Simulation summary

Compound  Case  Method  Remark  Initial-state O 1s binding-energy shift (relative to its element's mean in the defect-free film) [eV]  Initial-state O 1s binding-energy shift (relative to the same atom without the defect) [eV]
amorphous In-Ga-Zn oxide (In:Ga:Zn = 2:1:1)  O atom (bonded to 2 In and 1 Ga; 3.85 Å from the defect) at an O vacancy with one H 3.7 Å away (charge -1; as H on metal; the missing O was bonded to 1 In, 1 Ga and 1 Zn; the metals nearest to the vacant site are In at 2.2 Å, In at 2.6 Å, Ga at 3.3 Å, Zn at 3.6 Å and Ga at 3.8 Å)  r²SCAN  not checked against measurements; a learned potential made the glass; it may ionize in a larger cell; metals trap two of the electrons, and in HSE06 such forms are almost never as stable as charge +1; includes a lasting rearrangement of the glass; without the cell's charged background, about 0.2 eV higher per unit of positive charge; with the core hole its sign may differ  0.00  0.18
amorphous In-Ga mixed oxide with a molar In-to-Ga ratio of 3:1  O atom (bonded to 1 In and 2 Ga; 3.04 Å from the defect) at interstitial H (charge +1; as a hydroxyl; nearest metals Ga at 2.4 Å, In at 2.6 Å, In at 2.7 Å, In at 3.4 Å and In at 3.6 Å)  r²SCAN  not checked against measurements; a learned potential made the glass; without the cell's charged background, about 0.2 eV higher per unit of positive charge; with the core hole its sign may differ  0.64  0.21
amorphous In-Ga-Zn oxide (In:Ga:Zn = 4:2:3)  O atom (bonded to 2 In and 2 Zn; 3.18 Å from the defect) at an O vacancy holding one H (charge -1; as H on metal; the missing O was bonded to 1 In, 1 Ga and 2 Zn; nearest metals Ga at 1.7 Å, Zn at 1.9 Å, Zn at 1.9 Å, In at 2.6 Å and Ga at 3.2 Å)  r²SCAN  not checked against measurements; a learned potential made the glass; metals trap two of the electrons, and in HSE06 such forms are almost never as stable as charge +1; without the cell's charged background, about 0.2 eV higher per unit of positive charge; with the core hole its sign may differ  0.16  -0.02
amorphous In-Ga mixed oxide with a molar In-to-Ga ratio of 1:1  O atom (bonded to 1 In and 2 Ga; 2.60 Å from the defect) at an O vacancy with one H 2.1 Å away (charge -1; as H on metal; the missing O was bonded to 2 In and 1 Ga; the metals nearest to the vacant site are Ga at 1.6 Å, In at 2.0 Å, In at 2.2 Å, In at 3.7 Å and Ga at 3.7 Å)  r²SCAN  not checked against measurements; a learned potential made the glass; it may ionize in a larger cell; metals trap two of the electrons, and in HSE06 such forms are almost never as stable as charge +1; without the cell's charged background, about 0.2 eV higher per unit of positive charge; with the core hole its sign may differ  0.05  -0.14
amorphous In-Ga-Zn-O (In:Ga:Zn = 3:1:1)  O atom (bonded to 2 Ga and 1 Zn; 2.77 Å from the defect) at an O vacancy holding two H (charge 0; as two H on metals; the missing O was bonded to 4 In; nearest metals In at 2.1 Å, In at 2.2 Å, In at 2.4 Å, In at 2.6 Å and In at 3.8 Å)  r²SCAN  not checked against measurements; a learned potential made the glass; the structure isn't a minimum in HSE06; with the core hole its sign may differ  0.16  0.04
amorphous In-Ga-Zn-O (In:Ga:Zn = 1:1:4)  O atom (bonded to 1 In, 1 Ga and 2 Zn; 2.95 Å from the defect) at an O vacancy holding two H (charge 0; as two H on metals; the missing O was bonded to 1 In, 1 Ga and 2 Zn; nearest metals Ga at 1.8 Å, Zn at 2.1 Å, In at 2.4 Å, Zn at 2.6 Å and Ga at 3.3 Å)  r²SCAN  not checked against measurements; a learned potential made the glass; with the core hole its sign may differ  0.41  0.11
amorphous Ga-Zn oxide (Ga:Zn = 5:1)  O atom (bonded to 3 Ga and 1 Zn; to 2 Ga and 1 Zn without the defect; 2.72 Å from the defect) at interstitial H (charge -1; as a hydroxyl; nearest metals Ga at 2.4 Å, Ga at 2.5 Å, Ga at 2.5 Å, Ga at 2.6 Å and Zn at 2.6 Å)  r²SCAN  not checked against measurements; a learned potential made the glass; metals trap two of the electrons; includes a lasting rearrangement of the glass; without the cell's charged background, about 0.2 eV higher per unit of positive charge; with the core hole its sign may differ  0.33  0.78
amorphous In-Ga-Zn oxide (In:Ga:Zn = 3:2:1)  O atom (bonded to 2 In, 1 Ga and 1 Zn; 3.39 Å from the defect) at interstitial H (charge +1; as a hydroxyl; nearest metals Ga at 2.4 Å, In at 2.6 Å, Ga at 2.7 Å, Ga at 3.1 Å and Ga at 3.2 Å)  r²SCAN  not checked against measurements; a learned potential made the glass; includes a lasting rearrangement of the glass; without the cell's charged background, about 0.2 eV higher per unit of positive charge; with the core hole its sign may differ  -0.21  0.09
amorphous Ga-Zn mixed oxide with a molar Ga-to-Zn ratio of 1:2  O atom (bonded to 1 Ga and 2 Zn; 3.60 Å from the defect) at an O vacancy holding one H (charge +1; as H on metal; the missing O was bonded to 1 Ga and 3 Zn; nearest metals Ga at 1.9 Å, Zn at 2.0 Å, Zn at 2.5 Å, Zn at 2.6 Å and Zn at 3.5 Å)  r²SCAN  not checked against measurements; a learned potential made the glass; without the cell's charged background, about 0.2 eV higher per unit of positive charge; with the core hole its sign may differ  -0.79  0.01
amorphous In-Zn mixed oxide with a molar In-to-Zn ratio of 5:1  O atom (bonded to 3 In; to 4 In without the defect; 2.21 Å from the defect) at an O vacancy (charge +2; the missing O was bonded to 4 In; nearest metals In at 2.3 Å, In at 2.7 Å, In at 2.7 Å, In at 2.9 Å and In at 3.5 Å)  r²SCAN  not checked against measurements; a learned potential made the glass; includes a lasting rearrangement of the glass; without the cell's charged background, about 0.2 eV higher per unit of positive charge; with the core hole its sign may differ  0.16  -0.24
amorphous In-Ga-Zn-O (In:Ga:Zn = 1:1:2)  O atom (bonded to 1 In, 1 Ga and 2 Zn; 2.43 Å from the defect) at interstitial H (charge -1; as H on metal; nearest metals Ga at 1.7 Å, In at 1.9 Å, Zn at 2.8 Å, Zn at 2.9 Å and Zn at 3.2 Å)  r²SCAN  not checked against measurements; a learned potential made the glass; usually not the lowest form at this charge; without the cell's charged background, about 0.2 eV higher per unit of positive charge; with the core hole its sign may differ  0.20  -0.05
amorphous Ga-Zn mixed oxide with a molar Ga-to-Zn ratio of 1:1  O atom (bonded to 2 Ga and 1 Zn; 3.11 Å from the defect) at an O vacancy (charge +2; the missing O was bonded to 2 Ga and 1 Zn; nearest metals Ga at 3.0 Å, Zn at 3.0 Å, Ga at 3.0 Å, Ga at 3.0 Å and Ga at 3.7 Å)  r²SCAN  not checked against measurements; a learned potential made the glass; includes a lasting rearrangement of the glass; without the cell's charged background, about 0.2 eV higher per unit of positive charge; with the core hole its sign may differ  0.07  -0.04
amorphous In-Ga-Zn-O (In:Ga:Zn = 1:4:1)  O atom (bonded to 2 Ga and 2 Zn; 3.05 Å from the defect) at interstitial H (charge -1; as a hydroxyl; nearest metals Ga at 2.4 Å, Ga at 2.6 Å, Zn at 2.7 Å, Ga at 2.8 Å and In at 3.0 Å)  r²SCAN  not checked against measurements; a learned potential made the glass; it may ionize in a larger cell; metals trap two of the electrons, and in HSE06 such forms are almost never as stable as charge +1; without the cell's charged background, about 0.2 eV higher per unit of positive charge; with the core hole its sign may differ  -0.19  0.05
amorphous In-Ga oxide (In:Ga = 2:1)  O atom (bonded to 2 In and 1 Ga; 3.06 Å from the defect) at interstitial H (charge +1; as a hydroxyl; nearest metals Ga at 2.5 Å, In at 2.7 Å, In at 2.8 Å, Ga at 3.1 Å and In at 3.1 Å)  r²SCAN  not checked against measurements; a learned potential made the glass; includes a lasting rearrangement of the glass; without the cell's charged background, about 0.2 eV higher per unit of positive charge; with the core hole its sign may differ  -0.16  0.01
amorphous In-Ga-Zn oxide (In:Ga:Zn = 5:1:6)  O atom (bonded to 2 In and 1 Zn; to 3 In and 1 Zn without the defect; 3.10 Å from the defect) at an O vacancy with one H 2.0 Å away (charge -1; as H on metal; the missing O was bonded to 1 In, 1 Ga and 1 Zn; the metals nearest to the vacant site are Zn at 1.6 Å, Ga at 1.7 Å, In at 2.3 Å, Zn at 3.4 Å and In at 3.4 Å)  r²SCAN  not checked against measurements; a learned potential made the glass; it may ionize in a larger cell; metals trap two of the electrons, and in HSE06 such forms are almost never as stable as charge +1; without the cell's charged background, about 0.2 eV higher per unit of positive charge; with the core hole its sign may differ  -0.88  -0.40
amorphous In-Zn oxide (In:Zn = 1:2)  O atom (of a hydroxyl; neighbours Zn at 1.99 Å (which has 4 O), Zn at 2.03 Å (4 O), Zn at 2.12 Å (6 O); H at 0.986 Å; 0.99 Å from the defect) at interstitial H (charge +1; as a hydroxyl; nearest metals Zn at 2.3 Å, Zn at 2.4 Å, In at 2.5 Å, Zn at 2.5 Å and Zn at 2.6 Å)  r²SCAN  not checked against measurements; a learned potential made the glass; without the cell's charged background, about 0.2 eV higher per unit of positive charge; with the core hole its sign may differ  0.62  1.11